First-principles data

Formula & Symmetry & Method & Remark & Enthalpy of formation [eV atom⁻¹] \\
\hline
monoclinic ordered WS$_{0.75}$Te$_{1.25}$ & Cm, No. 8 & PET-OMat-S (machine-learned potential) & doubtful: it includes the strain energy of another functional's geometry & -0.3 \\
W3P2N & R32 & r2SCAN meta-GGA & - & -0.1 \\
rhombohedral Hf$_{3}$Ti$_{4}$N$_{7}$ & R-3m, No. 166 & GAM & doubtful: it includes the strain energy of another functional's geometry & -1.0 \\
hexagonal Sc$_{6}$PtSe$_{2}$ & P-62m, No. 189 & HSE06 hybrid DFT & doubtful: it includes the strain energy of another functional's geometry & -1.1 \\
NaAgZnSnS4 & I-4 & MS-PBEl & - & -0.6 \\
tetragonal LaNiSiN & P4/nmm, No. 129 & BEEF-vdW & doubtful: it includes the strain energy of another functional's geometry & -1.1 \\
monoclinic Mg$_{8}$NiPd$_{5}$Cu$_{2}$ & P2/m, No. 10 & DFT (PBEsol) & - & -0.5 \\
hexagonal CaP & P-62m, No. 189 & DFT (PBEsol) & - & -1.1 \\
tetragonal Zr$_{4}$PtSi & P4/mcc, No. 124 & PET-MAD-S 1.6 (machine-learned potential) & - & -0.8 \\
SrLaAgS2Te & Cmcm & r2SCAN+rVV10 & doubtful: it includes the strain energy of another functional's geometry & -1.8 \\
tetragonal WRh$_{2}$ & I4$_{1}$/amd, No. 141 & DFT (PBEsol) & - & -0.2 \\
tetragonal Ga$_{8}$Sn & I4/mmm, No. 139 & SevenNet-0 (machine-learned potential) & - & 0.0 \\